PBEsol gives Cu3AsTe4 (P-43m) (at 0.5 GPa) a density of states within about 0.2 eV of the Fermi energy of 0.468 states/eV per atom.
r2SCAN+D3(BJ)-ATM predicts that La2ZrScGe2 (Immm) (at 2 GPa) has a density of states within about 0.2 eV of the Fermi energy of 1.187 states/eV per atom.
MS2 predicts that RuRhGaGe (F-43m) (on the lattice of RuCoGaGe) has a density of states within about 0.2 eV of the Fermi energy of 0.207 states/eV per atom and a mean carrier speed at the Fermi energy of 3.971 10⁵ m/s.
AM05 gives SrAgSn (Imm2) a density of states within about 0.2 eV of the Fermi energy of 0.393 states/eV per atom.
PBEsol gives Sc2TiO (Cmmm) (on the lattice of Sc2ZrO) a density of states within about 0.2 eV of the Fermi energy of 0.998 states/eV per atom, a mean carrier speed at the Fermi energy of 2.444 10⁵ m/s, an orientationally averaged unscreened plasma frequency of 3.304 eV and a ρ × λ (directional average) of 12.99 10⁻¹⁶ Ω m².
PBEsol gives TiNbAlN (P-6m2) a density of states within about 0.2 eV of the Fermi energy of 0.461 states/eV per atom, an isotropic shear modulus μ (Hill approximation) of 117.7 GPa, a Hill-averaged Young's modulus of 290.2 GPa, a single-crystal elastic constant C11 of 317.6 GPa, a single-crystal elastic constant C12 of 105.2 GPa and a single-crystal elastic constant C13 of 113.7 GPa.
PBEsol gives 4H-Ag (P63/mmc) (+1.2% uniaxial strain along [11-20]) a density of states within about 0.2 eV of the Fermi energy of 0.274 states/eV per atom, a mean carrier speed at the Fermi energy of 13.48 10⁵ m/s, a ΔE vs. the undeformed cell of 0.786 meV atom⁻¹ and a σ_uniaxial (tensile > 0) of 1.230 GPa.
OFR2 predicts that NiP (nickel monophosphide) (Cmcm) (on the lattice of MoP) has a density of states within about 0.2 eV of the Fermi energy of 0.542 states/eV per atom and a mean carrier speed at the Fermi energy of 4.804 10⁵ m/s.
HSE06 predicts that Ta4Zr2C3 (P31m) (on the lattice of Ta4Nb2C3) has a density of states within about 0.2 eV of the Fermi energy of 0.536 states/eV per atom.
HLE17 gives Sc2GeTe4 (R-3m) a density of states within about 0.2 eV of the Fermi energy of 0.936 states/eV per atom.
PBEsol+SOC gives Pd2Cu2InSn (I4mm) (+1.6% biaxial strain in the (110) plane, other dimensions held) a density of states within about 0.2 eV of the Fermi energy of 0.409 states/eV per atom.
HSE06 predicts that Ti4NiAg (P4/mmm) (on the lattice of Ti4NiCu) has a density of states within about 0.2 eV of the Fermi energy of 0.447 states/eV per atom.
HISS predicts that NbZr3C4 (Pmmm) (on the lattice of NbTi3C4) has a density of states within about 0.2 eV of the Fermi energy of 0.147 states/eV per atom.
r2SCAN gives WMoRu5Ag (Amm2) a density of states within about 0.2 eV of the Fermi energy of 0.737 states/eV per atom.
HSE06 gives AgPt5 (P4/mmm) (on the lattice of AgAl5) a density of states within about 0.2 eV of the Fermi energy of 0.744 states/eV per atom.
optB88-vdW predicts that RhCu5 (R32) has a density of states within about 0.2 eV of the Fermi energy of 0.440 states/eV per atom.
LDA (VWN) gives Mo3AlNi2 (P3m1) a density of states within about 0.2 eV of the Fermi energy of 0.978 states/eV per atom.
HSE06 predicts that Pt3ZnGa2 (P4/mmm) has a density of states within about 0.2 eV of the Fermi energy of 0.240 states/eV per atom.
MS1 gives L11 PtCu (R-3m) (+4.5% biaxial strain in the (11-20) plane, other dimensions held) a density of states within about 0.2 eV of the Fermi energy of 0.462 states/eV per atom, a mean carrier speed at the Fermi energy of 7.114 10⁵ m/s, a ΔE vs. the undeformed cell of 72.08 meV atom⁻¹ and a half-trace of the in-plane stress tensor (compression negative) of 18.70 GPa.
r2SCAN+rVV10 predicts that ZrVNiSi3 (Amm2) has a density of states within about 0.2 eV of the Fermi energy of 0.672 states/eV per atom.
LDA+SOC gives L10 AuCu (P4/mmm) (+2% uniaxial strain along [100], other dimensions held) a density of states within about 0.2 eV of the Fermi energy of 0.298 states/eV per atom and a mean carrier speed at the Fermi energy of 9.287 10⁵ m/s.
PBEsol predicts that RhGe2 (I4/mcm) has a density of states within about 0.2 eV of the Fermi energy of 0.409 states/eV per atom, an isotropic shear modulus μ (Hill approximation) of 61.84 GPa, a Hill-averaged Young's modulus of 164.0 GPa, a single-crystal elastic constant C11 of 279.6 GPa, a single-crystal elastic constant C12 of 99.10 GPa and a single-crystal elastic constant C13 of 93.01 GPa.
optB88-vdW predicts that Rh3Ir (Pm-3m) (+3% uniaxial strain along [001], other dimensions held) has a density of states within about 0.2 eV of the Fermi energy of 1.431 states/eV per atom, a mean carrier speed at the Fermi energy of 4.632 10⁵ m/s, a ΔE vs. the undeformed cell of 16.76 meV atom⁻¹ and a σ_uniaxial (tensile > 0) of 12.20 GPa.
AM05 predicts that CaZrPd2 (P4/mmm) has a density of states within about 0.2 eV of the Fermi energy of 0.637 states/eV per atom.
LDA predicts that Ta2Si (ditantalum silicide) (I4/mcm) has a density of states within about 0.2 eV of the Fermi energy of 0.571 states/eV per atom.
MS1 predicts that Nb4C3 (I4/mmm) (on the lattice of W4C3) has a density of states within about 0.2 eV of the Fermi energy of 0.378 states/eV per atom.
PBEsol gives Sn2SiGe2 (Cm) a density of states within about 0.2 eV of the Fermi energy of 0.069 states/eV per atom, an isotropic shear modulus μ (Hill approximation) of 34.34 GPa, a Hill-averaged Young's modulus of 85.80 GPa, a ν_VRH of 0.249, a calculated Vickers hardness (empirical relation) of 5.186 GPa and a vL (polycrystal) of 4.473 km/s.
r2SCAN gives HfW2Si6 (C222) (remark: doubtful: the average over energy may be far from the value at the Fermi level itself, and can even change the other way) a density of states within about 0.2 eV of the Fermi energy of 0.226 states/eV per atom.
r2SCAN predicts that SrAlPt2Ga4 (Amm2) (on the lattice of SrMgPt2Ga4) has a density of states within about 0.2 eV of the Fermi energy of 0.351 states/eV per atom.
r2SCAN predicts that WRu2Ga (P4/mmm) has a density of states within about 0.2 eV of the Fermi energy of 0.573 states/eV per atom, a mean carrier speed at the Fermi energy of 5.034 10⁵ m/s, an orientationally averaged unscreened plasma frequency of 5.783 eV, an in-plane Drude plasma frequency of 6.871 eV, an unscreened plasma frequency along c of 2.431 eV and a ρ × λ (directional average) of 9.032 10⁻¹⁶ Ω m².
LDA predicts that V6PtZn (Pm-3) has a density of states within about 0.2 eV of the Fermi energy of 1.344 states/eV per atom.
vdW-DF-C09 gives Fe5Ir (C2/m) a density of states within about 0.2 eV of the Fermi energy of 0.778 states/eV per atom, a spin polarisation in the vicinity of the Fermi level of 14.21 % and a largest atomic spin magnetic moment of 2.592 μB.